r2SCAN+U gives FeO [Fddd] a formation energy per atom of -1.32 eV per atom. Measurements on FeO (wüstite, Fm-3m) find a formation enthalpy of -272 kJ/mol (298.15 K, actual composition about Fe0.95O).
PBE+U gives CoMnO3 [R-3] a formation energy per atom of -1.57 eV per atom.
DFT-HSE06 predicts that LiBiW2O8 [I-4] has a formation energy per atom of -1.95 eV per atom.
DFT-r2SCAN gives Na4GeO3(O2) [P-1] a formation energy per atom of -1.60 eV per atom.
DFT-PBE predicts that CaCuF4 [I4/mcm] has a formation energy per atom of -2.73 eV per atom.
DFT-r2SCAN predicts that Nb2Au [I4/mmm] has a formation energy per atom of 0.03 eV per atom.
DFT-PBE predicts that NaOCN [Pnma] has a formation energy per atom of -0.94 eV per atom.
r2SCAN+rVV10 predicts that TlLaHf2S6 [Pmn2_1] has a formation energy per atom of -1.77 eV per atom.
r2SCAN+rVV10 gives LaThPN4 [P2_1/m] a formation energy per atom of -1.57 eV per atom.
DFT-r2SCAN predicts that VMoB2 [Amm2] has a formation energy per atom of -0.74 eV per atom.
r2SCAN+rVV10 predicts that Tl2Ag3ScSe4 [P4_2/nnm] has a formation energy per atom of -0.66 eV per atom.
DFT-r2SCAN gives CoGaS2Cl [C222] a formation energy per atom of -0.81 eV per atom.
r2SCAN+rVV10 gives TlCN [R3m] a formation energy per atom of 0.37 eV per atom.
DFT-r2SCAN gives SrCaCu2O4 [P4/mmm] a formation energy per atom of -1.97 eV per atom.
r2SCAN+U predicts that CsAgMnF6 [F-43m] has a formation energy per atom of -2.44 eV per atom.
DFT-PBE gives Li6B5 [P-6m2] a formation energy per atom of -0.19 eV per atom.